Calculations on orthorhombic Th(SeO₃)₂ in No. 58 with r2SCAN meta-GGA yield a formation energy of -1.92 eV per atom.
With r2SCAN+U, we obtain for NiTcO3 in P-1 a formation energy of -1.53 eV per atom.
Calculations on monoclinic Sr₂CrUO₆ in No. 14 with r2SCAN meta-GGA yield a formation energy of -3.23 eV per atom.
Calculations on monoclinic Sn₂SbSe₂I₃ in No. 12 with r2SCAN+rVV10 yield a formation energy of -0.44 eV per atom.
Calculations on monoclinic ZnCo₂MnO₄ in No. 6 with r2SCAN+U+rVV10 yield a formation energy of -1.50 eV per atom.
With r2SCAN+rVV10, we obtain for Ni7Te3 in I4/mmm a formation energy of 0.01 eV per atom.
Calculations on tetragonal Na₂MoCl₄ in No. 123 with r2SCAN+U+rVV10 yield a formation energy of -1.56 eV per atom.
With r2SCAN+rVV10, we obtain for rhombohedral CrF₃ in No. 167 a formation energy of -3.13 eV per atom. In experiments on CrF3 (R-3c), the formation enthalpy is -266.1 kcal/mol.